| Formula | Symmetry | Method | Remark | net spin moment [μB/atom] |
|---|---|---|---|---|
| SrPdIn4 | Cmcm | r2SCAN meta-GGA | - | 0.00 |
| Y5GaSe5 | C2/m | r2SCANh | - | 0.00 |
| Pt7Sn(SO4)8 | P-1 | HSE06 hybrid DFT | - | 0.00 |
| Ni2CrTe3 | P63/mmc | r2SCAN+rVV10 | - | 0.00 |
| Sr2ZnSi | Amm2 | r2SCAN meta-GGA | the magnetic order is undecided | 0.06 |
| Mg2ZnTe3 | Cmc21 | r2SCAN meta-GGA | - | 0.00 |
| Fe6CoGe | P4/mmm | r2SCAN meta-GGA | - | 2.22 |
| LaMg3Ru | P21/m | r2SCAN meta-GGA | - | 0.00 |